Simulation summary

crystal  system  theory  remark  log10(r/s⁻¹) for the per-bond rate r at 25 °C and an equilibrium gas pressure of 1 bar
a-Y2Si2O7  reaction Si-O + HF → Si-F + H-O of one molecule with one Si-O bond, at one 1.57 Å bond between the attacked Si (bonded to 4 O) and the leaving O (bonded to 1 Si and 2 Y, at 125° and 140° to the bond), selected for its low transition state  transition-state theory on r²SCAN+rVV10  not checked against measurements; a learned potential made the glass; other bonds change too; may be several orders of magnitude too high; the search is unsure in glasses with a metal; the highest of 2 saddles; the attacked bond doesn't fully break; no tunnelling or back reaction  5.5
a-TeO2  reaction Te-O + H2O → Te-OH + H-O of one molecule with one Te-O bond, breaking one 2.13 Å bond, chosen for its low saddle-point energy, between an attacked Te with 4 O ligands and a leaving O linking 2 Te at an angle of 112°  transition-state theory on r²SCAN+rVV10  not checked against measurements; a learned potential made the glass; other bonds change too; may be several orders of magnitude too high; a higher saddle may lie on the way; no tunnelling or back reaction  2.9
a-Nb2O5  reaction Nb-O + NH3 → Nb-NH2 + H-O of one molecule with one Nb-O bond, attack at the Nb of one NbO5 unit, 1.86 Å bond picked for low final-state energy, leaving O shared by 2 Nb with a bridging angle of 110°  transition-state theory on r²SCAN+rVV10  not checked against measurements; a learned potential made the glass; other bonds change too; may be several orders of magnitude too high; the search is unsure in glasses with a metal; the attacked bond doesn't fully break; counted from a lower form of the glass; no tunnelling or back reaction  -4.1
a-TiSi2O6  reaction Si-O + H2O → Si-OH + H-O of one molecule with one Si-O bond, one representative bond, r = 1.61 Å, attacked atom Si (neighbors O ×4), leaving atom O (neighbors Si ×1, Ti ×1, bond angle 139°)  transition-state theory on r²SCAN+rVV10  not checked against measurements; a learned potential made the glass; other bonds change too; may be several orders of magnitude too high; the search is unsure in glasses with a metal; the attacked bond doesn't fully break; a higher saddle may lie on the way; counted from a lower form of the glass; no tunnelling or back reaction  -12.4